Compound, Symmetry, Theory, Remark, Result
ZnInGeN₃, "P2₁, No. 4", DFT-r2SCAN, without LO-TO splitting, ω_max(Γ) 734 cm⁻¹
(NO₂)H₃F₄, "R3, No. 146", BSE on r²SCAN, -, linear dichroism at the N 1s absorption edge 23.292 Mb; Bethe-Salpeter exciton binding energy E_b of the first N 1s absorption peak 10 eV
BaIrIn₄, "Pmma, No. 51", "PBEsol, quasi-harmonic to first order", -, "average linear thermal expansion coefficient at 300 K (PBEsol) 15.3 ppm/°C; PBEsol mean coefficient of linear thermal expansion (CLTE) between 300 and 1000 K 15.6 ppm/°C; Grüneisen γ (PBEsol, 300 K) 1.60; PBEsol temperature derivative of pressure at constant volume at 300 K 2.63 MPa/K"
LaTbC₄, "C2/m, No. 12", "PBEsol, at 300 K with vibrations", -, PBEsol volume at 300 K including vibrational effects 15.17 Å3/atom